crystal & symmetry & system & functional & remark & substitution energy [eV] \\
\hline
Si2CGe & R3m, #160 & P at the C position (P_C), 1 in 7 & AM05 & doubtful: it includes the strain energy of another functional's geometry & -0.87 \\
ordered MgGe0.5Si0.5N2 & P2_1, #4 & C at the N position (C_N) (site 4 of 4), 1 in 16 & vdW-DF & doubtful: it includes the strain energy of another functional's geometry & 3.62 \\
NiZnAl4 & I422 & Fe substituting for Ni, 1 in 4 & PET-OMat-S (machine-learned potential) & - & 0.53 \\
Nb3Ga3N8 & Pm, #6 & Ge at the Ga position (Ge_Ga) (site 2 of 3), 1 in 6 & MACE-MPA-0 (machine-learned potential) & - & 0.96 \\
ordered Sn0.5Ge1.5SiN4 & R3m, #160 & Sb at the Si position (Sb_Si) (6-fold site), 1 in 4 & DFT (PBE) & doubtful: it includes the strain energy of another functional's geometry & 4.81 \\
ZrCo2 & Fd-3m & Ni substituting for Co, 1 in 16 & SevenNet-0 (machine-learned potential) & - & -0.20 \\
MgZn3O4 & P3m1 & Cu substituting for Mg, 1 in 4 & MACE-MPA-0 (machine-learned potential) & - & 4.56 \\
MoVSeTe3 & P3m1 & P substituting for Te (site 1 of 3), 1 in 12 & rev-vdW-DF2 & - & 0.39 \\
ordered Sn0.25Ge0.75 & P-3m1, #164 & Sb at the Ge position (Sb_Ge) (site 2 of 3), 1 in 24 & DFT (PBEsol) & doubtful & 0.42 \\
TaWSe4 & P-6m2 & Nb substituting for Ta, 1 in 4 & PET-OMat-S (machine-learned potential) & doubtful: it includes the strain energy of another functional's geometry & -0.08 \\
InGaZnO4 & R3m & N substituting for O (next to 1 Ga and 3 Zn), 1 in 16 & DFT (PBEsol) & doubtful: it includes the strain energy of another functional's geometry & 4.69 \\
ordered In0.5Al0.5P & P-4m2, #115 & Ga at the Al position (Ga_Al), 1 in 8 & MACE-MPA-0 (machine-learned potential) & - & 0.47 \\
Sn2CuAuNi4 & R-3m, #166 & Cd at the Sn position (Cd_Sn), 1 in 8 & r²SCAN+SOC & doubtful: it includes the strain energy of another functional's geometry & 0.52 \\
MoTiS2Te2 & P3m1, #156 & Sb at the S position (Sb_S) (next to 3 Mo), 1 in 8 & MACE-MPA-0 (machine-learned potential) & doubtful: it includes the strain energy of another functional's geometry & 1.41 \\
ordered GaP0.5As0.25Sb0.25 & P3m1, #156 & Se at the Sb position (Se_Sb), 1 in 4 & PBE+D3 & doubtful: it includes the strain energy of another functional's geometry & -0.68 \\
Sc2GaAlO6 & R3 & Sn substituting for Ga, 1 in 4 & r²SCAN+D3(BJ)-ATM & doubtful: it includes the strain energy of another functional's geometry & 2.96 \\
WSeTe & - & As substituting for Se in a sheet, 1 in 12 & r2SCAN meta-GGA & - & 1.68 \\
Li5NbO5 & C2/m & Pb substituting for Li (site 2 of 3), 1 in 15 & DFT (PBEsol) & - & 4.52 \\
GeSi3C & P1 & B substituting for C (next to 3 Ge and 1 Si), 1 in 6 & r2SCAN meta-GGA & doubtful: it includes the strain energy of another functional's geometry & -0.60 \\
zinc-blende InP & F-43m & As substituting for P, 1 in 16 & revTPSS & doubtful: it includes the strain energy of another functional's geometry & 0.00 \\
cubic Laves phase yttrium dialuminide & - & Zr at the Y position (Zr_Y), 1 in 8 & r²SCAN+SOC & - & 0.21 \\
ZrSnGe2Si2N8 & Pm, #6 & Al at the Ge position (Al_Ge) (site 1 of 2), 1 in 6 & DFT (PBE) & - & -1.31 \\
CdO & Fm-3m & Hg substituting for Cd, 1 in 16 & r2SCAN meta-GGA & - & 2.10 \\
GeBi2Te4 & - & Br at the Te position (Br_Te) (3-fold site) in a sheet, 1 in 16 & DFT (PBE) & - & -0.10 \\
ordered AlSb0.25P0.75 & P-43m, #215 & Si at the Sb position (Si_Sb), 1 in 4 & DFT (PBEsol) & - & 1.10 \\
GaCaGeH & P3m1, #156 & Zn at the Ga position (Zn_Ga), 1 in 9 & DFT (PBE) & doubtful & 0.40 \\
Ga4PbSi & R3m & As substituting for Pb, 1 in 4 & PET-OMAD-S (machine-learned potential) & - & -0.37 \\
cotunnite-type calcium dihydride & Pnma, #62 & La at the Ca position (La_Ca), 1 in 8 & revTPSS & doubtful: it includes the strain energy of another functional's geometry & 1.13 \\
Al4CuTi & I4/mmm, #139 & Ni at the Cu position (Ni_Cu), 1 in 4 & MACE-MPA-0 (machine-learned potential) & - & -0.56 \\
ordered In0.5Al0.25Ga0.25P0.5As0.5 & Fmm2, #42 & Fe at the Al position (Fe_Al), 1 in 4 & r2SCAN meta-GGA & - & 1.93 \\
AgAl & R-3m & Cu substituting for Ag, 1 in 16 & DFT-LDA & doubtful: it includes the strain energy of another functional's geometry & 0.13 \\
ordered Ge0.125Si0.875 & R3m, #160 & P at the Si position (P_Si) (site 6 of 7), 1 in 28 & DFT (PBE) & - & 0.27 \\